As4 Hf3 Rh4 Ti1 in P4̄3m by r²SCAN+rVV10 -> directional harmonic mean hole mass ⟨1/m_h*⟩⁻¹ 0.332 m_0, mixing enthalpy with respect to F4̄3m TiRhAs and F4̄3m HfRhAs 5.784 meV atom⁻¹
titanite-type CaGe2O5 in C2/c, +1% biaxial strain in the (001) plane by hybrid DFT (HSE06) -> calculated minimum direct energy gap 4.532 eV
Ca1 Ni3 Sc2 in P4/mmm by DFT (r2SCAN) -> minimum optical phonon frequency ω_min at the Γ point (imaginary modes negative) 78.63 1/cm
Al4 As1 N1 P2 in P4̄m2 by DFT-PBEsol (remark: doubtful) -> low-frequency dielectric constant 13.1
Au1 C4 Cs1 N4 Rb2 in Cc by AK13 -> average ε_∞ 2.342, directionally averaged long-wavelength refractive index 1.530
Ca1 Ir4 Y1 in F4̄3m, +3% biaxial strain in the (001) plane, other dimensions held by DFT-PBEsol (remark: without LO-TO splitting) -> maximum zone-center phonon frequency (no LO-TO splitting) 213 1/cm
CsCl-type RuSi in Pm3̄m by TM -> volume 12.4 Å3/atom
Si3GeS8 in I-42m by r²SCAN+D3(BJ) -> electron effective mass 0.58 m_0
Ag1 B1 Ti1 in Cmcm, +2.4% biaxial strain in the (100) plane by DFT (r2SCAN) -> density of states within about 0.2 eV of the Fermi energy 0.444 states/eV per atom, E(ε) − E(0) 10.43 meV atom⁻¹, average in-plane stress (tensile positive) 5.255 GPa
Ge6S2Se3Te in C2/m by PET-OMat-S (machine-learned potential) -> minimum optical phonon frequency ω_min at the Γ point (imaginary modes negative) -82.91 1/cm
As1 B2 P1 in R3m, 4 + 4 superlattice by DFT-PBEsol -> Tr(κ_L)/3 at 300 K 296.0 W m⁻¹ K⁻¹, lattice thermal conductivity κ_⊥ (normal to c) at 300 K 395.0 W m⁻¹ K⁻¹, lattice thermal conductivity parallel to c (300 K) 97.99 W m⁻¹ K⁻¹, orientation-averaged phonon thermal conductivity at 300 K for isotopically pure material 320.8 W m⁻¹ K⁻¹
thortveitite-type Co₂P₂O₇ by hybrid DFT (HSE06) (remark: without LO-TO splitting) -> maximum zone-center phonon frequency (no LO-TO splitting) 1167 1/cm